Simulation summary

compound & space group & functional & result \\
\hline
LiSrTeI & R-3m & r²SCAN+rVV10 & formation enthalpy -1.67 eV per atom \\
Ni9Ga2Sb & P4/mmm & r2SCAN & distance between the nearest nickel and gallium atoms 2.49 Å; nearest-neighbour Ni–Ni distance 2.49 Å; distance between the nearest nickel and antimony atoms 2.55 Å \\
MnGeTe4 & P2/m & r²SCAN+rVV10 & C46 -5.9 GPa \\
TiFe4Al & F-43m & r2SCAN & C11 253 GPa; C12 106 GPa; C44 106 GPa \\
Cs2ReClF6 & C2/m & r2SCAN & electron DOS effective mass 5.2 m_0; N_c at 300 K 3e+20 cm^-3; CB1–CB2 separation within the CBM spin channel 4.41 eV; spin splitting between the conduction band edges 0.83 eV; hole effective mass m_h* 32 m_0; effective hole mass for density of states calculations 14 m_0 \\
NaClF6 & C2/m & r2SCAN & electron DOS effective mass 6.0 m_0; N_c at 300 K 3.7e+20 cm^-3; gap to the next-higher conduction band 0.04 eV; hole effective mass m_h* 15 m_0; effective hole mass for density of states calculations 21 m_0; N_V (300 K) 2.4e+21 cm^-3 \\
InTaF6 & Fm-3m & r2SCAN & In 5s orbital occupancy per atom 2.0; DOS-weighted average of E − E_VBM over occupied In 5s states -0.46 eV; In 5p orbital occupancy per atom 0.3; DOS-weighted average of E − E_VBM over occupied In 5p states -4.82 eV; Ta 5d orbital occupancy per atom 2.0; DOS-weighted average of E − E_VBM over occupied Ta 5d states -5.57 eV \\
Y2Pd4ZnGe3 & P-4m2 & r2SCAN & K_0 126 GPa \\
CsCe2Se6 & Immm & HSE06 & magnitude of the largest Ce magnetic moment within atomic spheres 0.73 μ_B; magnitude of the largest Se magnetic moment within atomic spheres 0.11 μ_B \\
ZrIr & Pm-3m & r2SCAN & ħω_p (intraband, unscreened) 7.39 eV; lowest plasmon frequency 10.68 eV; −ε′/ε″ (633 nm) 0.70; solar absorptance at zero transmittance 36 %; visible light transmission (VLT) through a 10 nm film 52 %; interband ε_2 averaged over 800–2500 nm 22 \\
Cu2NiInS4 & I-42m & r2SCAN & D(E_F) 0.24 per eV per atom \\
Mg5MnI12 & C2/m & r²SCAN+U+rVV10 & formation enthalpy -1.16 eV per atom \\